First-principles data

At the r²SCAN level, Al3Ta (space group I4/mmm, tetragonal) (D022 structure, under a constant hydrostatic tension of 2 GPa, in tension along [001], other stresses relaxed, stress and strain counted from the hydrostatic state) (remark: past the first instability in r2SCAN) shows a volume change (at 15% tensile strain) of 12.2 %, a volume change (at 17.5% tensile strain) of 14.4 %, a volume change (at 20% tensile strain) of 16.5 %, a volume change (at 22.5% tensile strain) of 18.7 %, a volume change (at 25% tensile strain) of 21.0 % and a volume change (at 27.5% tensile strain) of 23.2 %.
According to r²SCAN, IrO2 (space group P42/mnm, tetragonal) (rutile-type structure, in shear on (001) along [010], other stresses relaxed) (remark: run without spin, though a magnetic state lies lower at the highest stress) has a volume change (at 21% shear strain) of -2.4 %, a volume change (at 24.5% shear strain) of -3.4 %, a volume change (at 28% shear strain) of -4.5 %, a volume change (at 31.5% shear strain) of -5.6 %, a volume change (at 35% shear strain) of -6.9 % and a volume change (at 35.9% shear strain) of -7.3 %.
At the r²SCAN level, AlCo (space group Pm-3m, cubic) (in biaxial tension in (100), equal strains in the plane, free along its normal) (remark: run without spin, though a magnetic state lies lower at the highest stress) shows a volume change (at 0.8% biaxial strain) of 1.1 %, a volume change (at 2% biaxial strain) of 2.7 % and a volume change (at 4% biaxial strain) of 5.6 %.
According to r²SCAN, SiO2 (space group P42/mnm) (rutile-type structure, in tension along [110], other stresses relaxed) (remark: past the first instability in r2SCAN) has a volume change (at 5% tensile strain) of 4.2 %, a volume change (at 7.5% tensile strain) of 6.5 %, a volume change (at 10% tensile strain) of 8.9 %, a volume change (at 12.5% tensile strain) of 11.5 %, a volume change (at 15% tensile strain) of 14.2 % and a volume change (at 17.5% tensile strain) of 17.0 %.
At the r²SCAN level, GaN (space group F-43m, cubic) (in tension along [100], other stresses relaxed) (remark: past the first instability in r2SCAN) shows a volume change (at 35% tensile strain) of 20.8 %, a volume change (at 37.5% tensile strain) of 23.2 %, a volume change (at 40% tensile strain) of 25.7 %, a volume change (at 42.5% tensile strain) of 27.9 %, a volume change (at 45% tensile strain) of 30.2 % and a volume change (at 47.5% tensile strain) of 32.0 %.
At the PBEsol level, CoFe (space group Pm-3m) (in tension along [100], other stresses relaxed) shows a volume change (at 1% tensile strain) of 0.2 %, a volume change (at 2.5% tensile strain) of 0.6 %, a volume change (at 5% tensile strain) of 1.1 %, a volume change (at 7.5% tensile strain) of 1.4 %, a volume change (at 10% tensile strain) of 1.5 % and a volume change (at 11.2% tensile strain) of 1.5 %.
At the r²SCAN level, BeO (space group P63mc, hexagonal) (wurtzite structure, in tension along [0001], other stresses relaxed) shows a volume change (at 1% tensile strain) of 0.7 %, a volume change (at 2.5% tensile strain) of 1.8 %, a volume change (at 5% tensile strain) of 3.8 %, a volume change (at 7.5% tensile strain) of 5.8 %, a volume change (at 8.8% tensile strain) of 6.9 % and a volume change (at 10% tensile strain) of 8.0 %.
According to r²SCAN, Pd2Si (space group P-62m, hexagonal) (Fe2P-type structure, in shear on (01-10) along [0001], other stresses relaxed) (remark: past the first instability in r2SCAN) has a volume change (at 18.4% shear strain) of 3.2 %, a volume change (at 19.2% shear strain) of 4.2 % and a volume change (at 21% shear strain) of 5.4 %.
According to r²SCAN, NbN (space group Fm-3m) (under a constant hydrostatic pressure of 8 GPa, in tension along [100], other stresses relaxed, stress and strain counted from the hydrostatic state) (remark: in r2SCAN the structure is unstable, or nearly so, even before it's strained) has a volume change (at 15% tensile strain) of 9.5 % and a volume change (at 17.5% tensile strain) of 11.1 %.
At the r²SCAN level, BAs (space group F-43m, cubic) (in uniaxial strain normal to (100), lateral lattice held) shows a volume change (at 18% tensile strain) of 18.0 %, a volume change (at 21% tensile strain) of 21.0 %, a volume change (at 24% tensile strain) of 24.0 %, a volume change (at 27% tensile strain) of 27.0 %, a volume change (at 30% tensile strain) of 30.0 % and a volume change (at 33% tensile strain) of 33.0 %.
According to r²SCAN, Rh (space group Fm-3m, cubic) (in uniaxial strain normal to (110), lateral lattice held) (remark: run without spin, though a magnetic state lies lower at the highest stress) has a volume change (at 1.2% tensile strain) of 1.2 %, a volume change (at 3% tensile strain) of 3.0 %, a volume change (at 6% tensile strain) of 6.0 % and a volume change (at 9% tensile strain) of 9.0 %.
According to r²SCAN, Pt (space group Fm-3m) (in tension along [111], other stresses relaxed) (remark: a lower, probably false magnetic state was set aside) has a volume change (at 1% tensile strain) of 0.2 % and a volume change (at 2.5% tensile strain) of 0.6 %.